First-principles data

[r²SCAN] dicobalt germanide (P4/nmm), (001)-oriented surface, 17.5 Å film: net magnetic moment μ = 0.86 μ_B/atom
[r2SCAN+rVV10] NiCo2Ge2 (P-6m2), (11-20)-oriented surface, 7.7 Å film (remark: not the ground state): net magnetic moment μ = 0.62 μ_B/atom
[GGA-PBEsol] uranium antimonide (Fm-3m), (110)-oriented surface, 8.6 Å film: net magnetic moment μ = 1.37 μ_B/atom
[rVV10] NbMn2S6 (C2/m): net magnetic moment μ = 0.58 μ_B/atom
[r²SCAN] Nb2MoCo (Fm-3m), (110) surface, 4.4 Å film: net magnetic moment μ = 0.30 μ_B/atom
[r²SCAN] MnSe2O5 (C2/c), (001)-oriented surface, 12.7 Å film: net magnetic moment μ = 0.62 μ_B/atom
[GGA-PBEsol] MnAu3 (I4/mmm), (100)-oriented surface, 8.0 Å film: net magnetic moment μ = 1.07 μ_B/atom
[HSE] TmZnSn2 (P4/nmm): net magnetic moment μ = 0.28 μ_B/atom